{"formula": "bare (111)-oriented Ir", "case": "band of the C-C stretch of CH bonded to two C and Ir (mixed with the bend of CH bonded to two C and Ir; the highest in wavenumber of 3 such; one mode per cell) at the reacting site after the step RuCp2 → Ru(C5H5)* + C5H5*, 1.0 nm² cell", "xc": "rev-vdW-DF2", "remark": "such values missed their lab check in r2SCAN+rVV10; the product may have lower forms", "harmonic frequency ω [cm⁻¹]": 1280}
{"formula": "solid Co(C13H19N2)2 (C13H19N2 has SMILES CC(C)N=c1cccccc1[N-]C(C)C)", "case": "molecular crystal, space group P-1, 2 formula units per primitive cell", "xc": "rev-vdW-DF2", "density [g/cm³]": 1.288}
{"formula": "sublimation 1/2 Al2(C9H14N2)2(Me)2(s) → AlC10H17N2(g) (C9H14N2 has SMILES CC(C)(C)[N-]Cc1ccc[n-]1)", "case": "molecular crystal, space group P21/c, 4 formula units per primitive cell", "xc": "r²SCAN-D4//rev-vdW-DF2", "remark": "the same calculation in rev-vdW-DF2 missed its lab check on differences between like compounds", "sublimation energy excluding zero-point and thermal contributions [kJ mol⁻¹]": 194.5, "approximate solid-to-gas enthalpy change at 298 K (static energy change − 2RT) [kJ mol⁻¹]": 189.5}
{"formula": "amorphous In-Ga oxide (In:Ga = 1:5)", "case": "O atom (bonded to 2 In and 1 Ga; 2.92 Å from the defect) at an O vacancy (charge 0; the missing O was bonded to 2 In and 2 Ga; nearest metals Ga at 1.0 Å, Ga at 2.2 Å, In at 2.2 Å, In at 2.8 Å and Ga at 3.2 Å)", "xc": "r2SCAN", "remark": "such values missed their lab check; a learned potential made the glass", "¹⁷O quadrupolar coupling constant C_Q [MHz]": 4.01, "quadrupolar asymmetry": 0.41}
{"formula": "Cu", "sg": "Fm-3m", "case": "solute Mg on the (100) surface, unreconstructed, with the step along [011], on the vicinal (9 -1 1) surface with terraces 11.4 Å wide, one Mg per 7.6 Å of step, with Mg attached to the step as an adatom", "xc": "PBEsol", "vertical position with respect to the bulk-terminated step edge (positive upward) [angstrom]": 0.17, "lateral distance from the unrelaxed step edge (positive towards the lower terrace) [angstrom]": 2.51, "closest Mg-Cu contact [angstrom]": 2.60}
{"formula": "gaseous TaF4(OtBu)", "case": "name: (tert-butoxo)tetrafluorotantalum", "xc": "G0W0@ωB97X-D3(BJ)//ωB97X-D3(BJ)", "remark": "not checked against measurements", "binding energy of occupied level 13 counted down from the HOMO, degenerate levels counted once [eV]": 16.6, "binding energy of occupied level 14 counted down from the HOMO, degenerate levels counted once [eV]": 16.7, "binding energy of occupied level 15 counted down from the HOMO, degenerate levels counted once [eV]": 16.7, "binding energy of occupied level 16 counted down from the HOMO, degenerate levels counted once [eV]": 17.1, "binding energy of occupied level 17 counted down from the HOMO, degenerate levels counted once [eV]": 17.2, "binding energy of occupied level 18 counted down from the HOMO, degenerate levels counted once [eV]": 19.7}
{"formula": "hydroxylated (101) face of α-cristobalite (SiO2) bearing 4.9 Q³ silanols per nm²", "case": "etch step (*O)3SiCl + HCl(g) + H2O(g) → (*O)2SiCl2 + *OH + H2O(g) (HCl breaking the Si-O back bond, with H2O as the proton's relay), 1.63 nm² cell", "xc": "HSE06-D3(BJ)//r²SCAN+rVV10 with a ωB97M-V cluster correction", "remark": "r2SCAN+rVV10 missed its lab check on barriers; a better way to the gas may need less; a higher saddle may lie on the way; a lower path may exist; a proton is already shared or passed in the adsorbed state", "ΔE_overall (maximum of later-state minus earlier-state energy, incl. desorption) [eV]": 2.28}
{"formula": "bare (10-10) β-Si3N4", "case": "surface N atom (bonded to 2 Si, and to Si of the adsorbate; level with the adsorbate-free surface's top heavy atom) beside reacted SiH2Cl2 (split into ClH2Si (on N) and Cl (on Si)), coverage 0.76 per nm²", "xc": "PBEsol ΔSCF on r²SCAN+rVV10 geometries", "remark": "its lab check passed, but had no case like this; other products may be lower", "N 1s binding energy (referenced to the vacuum level of the adsorbate-free surface, calibrated to one measured line) [eV]": 403.30, "N 1s relative binding energy (substrate line set to zero) [eV]": -0.36}
{"formula": "cubic RuTi", "sg": "Pm-3m, no. 221", "case": "Sc dissolved, rich limits set by the pure elements or spontaneous vacancies, ignoring other compounds", "xc": "r2SCAN", "remark": "this method missed its lab check; this route is in doubt", "activation energy for Ti-vacancy-mediated diffusion at equilibrium under Ru-rich conditions, referenced to the most stable site [eV]": 4.81, "equilibrium Ea for Ti-vacancy-assisted diffusion from the ground-state site, Ti-rich [eV]": 6.51}
{"formula": "Al2O3 (amorphous, bare surface)", "case": "surface Al atom (bonded to 3 O, and to Cl of the adsorbate; 0.1 Å below the adsorbate-free surface's top heavy atom) beside reacted BCl3 (split into BCl2 (on Al and O) and Cl (on Al)), coverage 0.90 per nm²", "xc": "r²SCAN ΔSCF on r²SCAN+rVV10 geometries", "remark": "its lab check passed, but had no case like this; one small patch, and a learned potential made the glass; other products may be lower", "Al 2p3/2 relative binding energy (substrate line set to zero) [eV]": 0.66, "ΔBE_initial(Al 2p3/2) vs. substrate peak [eV]": 0.43, "ΔBE_final(Al 2p3/2) vs. substrate peak [eV]": 0.23}
{"formula": "reaction chd* → cyclo[CH2CHCHCHCHCH]* + H* on Ru(0001) precovered with 2.9 tmm per nm²", "case": "1.02 nm² cell, chd: 1,3-cyclohexadiene, tmm: trimethylenemethane", "xc": "harmonic transition-state theory on rev-vdW-DF2", "remark": "this method missed its lab check on clean surfaces' barriers; may be too fast, as any rise to the separated fragments isn't counted", "log10(k1/s⁻¹), forward step, T = 200 °C": 2.0, "log10(k1/s⁻¹), forward step, T = 300 °C": 3.3, "log10(k1/s⁻¹), forward step, T = 400 °C": 4.2, "base-10 logarithm of the reaction probability per incident gas molecule at 300 °C, if not blocked by the layer": -9.5}
{"formula": "aqueous conversion of [Pt(C2H7NO)2]²⁺ (square planar, singlet, ligand bound by 2 alcohol OH and 2 amine N, protonated at coordinated alcohol O ×2) to [Pt(C2H7NO)2(H2O)]²⁺ (square planar, singlet, ligand bound by 1 alcohol OH and 2 amine N, protonated at alcohol O and coordinated alcohol O)", "case": "balanced by liquid water; ligand, in any protonation state: ethanolamine", "xc": "LC-ωPBE-D3(BJ)/SMD//B3LYP-D4 with no outer waters", "remark": "not checked against measurements", "Gibbs energy change under standard-state conditions at 25 °C [kJ mol⁻¹]": 10.5}
{"formula": "Al2O3 film on the Si(001) substrate", "case": "O atom (bonded to 3 Al at 1.83 to 1.85 Å; 2.3 Å from the defect's centre; 2.7 Å into the amorphous Al2O3 from the interface) at an O vacancy (charge 0; 2.8 Å into the amorphous Al2O3 from the interface) in a stack", "xc": "r²SCAN ΔSCF on HSE06 geometries", "remark": "atoms' shifts narrowly missed their lab check; one small model of the interface", "core-level shift (CLS) of O 1s from its mean binding energy inside the pristine (defect-free) amorphous Al2O3 [eV]": -0.20}
{"formula": "orthorhombic titanium monosilicide (TiSi)", "sg": "Pnma, no. 62", "case": "Sb_i defect", "xc": "r2SCAN", "remark": "not checked against measurements; it pushes an atom of Si off its site", "solution energy of Sb relative to bulk Sb [eV]": 5.94}
{"formula": "amorphous multicomponent oxide with In, Ga and Zn cations in a mole ratio of 3:1:1", "case": "O atom (bonded to 3 In; to 4 In without the defect; 2.44 Å from the defect) at an O vacancy with one H 2.8 Å away (charge -1; as H on metal; the missing O was bonded to 3 In and 1 Ga; the metals nearest to the vacant site are Ga at 1.4 Å, In at 2.0 Å, In at 2.5 Å, In at 3.6 Å and Ga at 3.9 Å)", "xc": "r2SCAN", "remark": "such values missed their lab check; a learned potential made the glass; metals trap two of the electrons, and in HSE06 such forms are almost never as stable as charge +1", "¹⁷O quadrupolar coupling constant C_Q [MHz]": 1.97, "quadrupolar asymmetry": 0.38}
{"formula": "CH3CH2OH* → CH3CH2O* + H* on Cp-precovered Rh(111) (1.9 Cp/nm²)", "case": "1.57 nm² cell", "xc": "rev-vdW-DF2", "remark": "this method missed its lab check on clean surfaces' barriers; any barrier to entering the layer is left out", "apparent activation barrier, referenced to the gas-phase reactant [eV]": 0.00}
{"formula": "wet-etch step in which aqueous HF2⁻ breaks the Si-Ge bond of the SiGe cluster model SiH2(OH)-Ge(SiH3)3", "case": "3 further explicit waters, etchant at 1 mol/L, associative path", "xc": "ωB97M-V/SMD//B3LYP-D4", "remark": "this method missed its lab check; no saddle was found, so a constrained structure stands in for it", "G_rel of the 1st TS (forming Si–F bond, 25 °C, zero at separated reactants) [kJ mol⁻¹]": 35.4}
{"formula": "Ga2O3 in the amorphous state", "case": "Ga atom (bonded to 6 O; 3.48 Å from the defect) at an O vacancy (charge 0; the missing O was bonded to 3 Ga; nearest metals Ga at 1.5 Å, Ga at 1.6 Å, Ga at 2.1 Å, Ga at 3.2 Å and Ga at 3.4 Å)", "xc": "HSE06 on r²SCAN geometries", "remark": "such values missed their lab check; a learned potential made the glass", "⁷¹Ga quadrupole coupling C_Q (eQV_zz/h) [MHz]": -13.9}
{"formula": "planar-constrained hexagonal h-GaN with 4.17% of the cations replaced by Be and 4.17% by Ti", "case": "stress-free, one quasi-random Ga44Be2Ti2N48 cell", "xc": "r2SCAN", "remark": "not checked against measurements", "relative energy with respect to the wurtzite phase [meV per formula unit]": 440.1}
{"formula": "3C-carborundum", "sg": "F-43m, no. 216", "case": "F_C defect, net spin 0 μB at charge +3 and 1 μB at charge +2", "xc": "DD-r²SCAN", "generalised configuration coordinate offset ΔQ between the +3 and +2 charge states [amu^½ Å]": 0.59, "peak atomic displacement for the +3/+2 charge-state pair [angstrom]": 0.10}
{"formula": "the reaction MoF5(g) + 5/4 SiHCl3(g) + 5/4 H2(g) → Mo(s) + 5/4 SiF4(g) + 15/4 HCl(g)", "xc": "rev-vdW-DF2", "remark": "this method missed its lab check, putting depositions too far uphill", "reaction energy (electronic) [eV]": -2.79, "reaction free energy ΔG(T = 200 °C, pi = 1 bar for each gas) [eV]": -3.50, "reaction free energy ΔG(T = 300 °C, pi = 1 bar for each gas) [eV]": -3.65, "reaction free energy ΔG(T = 400 °C, pi = 1 bar for each gas) [eV]": -3.80}
{"formula": "the reaction RuH2(PF3)* → RuH2* + PF3* on Al/Ru-terminated RuAl(110)", "xc": "harmonic transition-state theory on RPBE//rev-vdW-DF2", "remark": "the saddle has no imaginary mode on a rigid slab", "base-10 logarithm of the per-site reverse rate constant in s⁻¹ at 300 °C and unit coverages": 11.4}
{"formula": "O dangling bond (backed by one Si) near the interface of amorphous SiO2 on monolayer MoS2", "case": "1.6 Å into the amorphous SiO2 from interface 1, total charge 0, reaction: O-H + H′2 → O-H′ + HH′", "xc": "HSE06+D3(BJ)", "remark": "one path at one site in one model; this method missed its lab check", "EIS − [E(neutral passivated site) + E(H2, gas)] [eV]": -0.17, "transition-state energy relative to the isolated neutral passivated site and gas-phase H2 [eV]": 1.93, "final-state energy EFS measured from the neutral passivated site and gas-phase H2 at infinite separation [eV]": -0.17}
{"formula": "the reaction SiH3CH3* → SiH2CH3* + H* on Si-terminated CoSi2(111) precovered with 0.7 iPr-dad per nm²", "case": "1.49 nm² cell, iPr-dad: 1,4-diisopropyl-1,4-diazabutadiene", "xc": "r²SCAN+rVV10//rev-vdW-DF2", "remark": "the same calculation in rev-vdW-DF2 missed its lab check on clean surfaces' barriers; DFT didn't follow the whole path; an earlier saddle may be higher; the top lies below the separated reactants or products", "activation energy from the adsorbed reactant [eV]": -0.20, "reverse Ea relative to isolated adsorbed products [eV]": 1.04}